Simulation summary

- Lu2Co3Si5 (space group C2/c): r2SCAN 46 component of the elastic stiffness tensor in Voigt notation -7.8 GPa
- monoclinic AsGe₂La₆Te₃ (space group C2/m): r2SCAN+rVV10 11 component of the elastic stiffness tensor in Voigt notation 138 GPa, 12 component of the elastic stiffness tensor in Voigt notation 19.6 GPa, 13 component of the elastic stiffness tensor in Voigt notation 25.4 GPa, 22 component of the elastic stiffness tensor in Voigt notation 108 GPa, 23 component of the elastic stiffness tensor in Voigt notation 57.2 GPa, 33 component of the elastic stiffness tensor in Voigt notation 100 GPa
- cubic GaMn₂Ti (space group Fm3̄m): r2SCAN 11 component of the elastic stiffness tensor in Voigt notation 124 GPa, 12 component of the elastic stiffness tensor in Voigt notation 66.7 GPa, 44 component of the elastic stiffness tensor in Voigt notation 90.8 GPa
- orthorhombic B₂MnNb (space group Pnma): r2SCAN 44 component of the elastic stiffness tensor in Voigt notation 194 GPa, 55 component of the elastic stiffness tensor in Voigt notation 132 GPa, 66 component of the elastic stiffness tensor in Voigt notation 205 GPa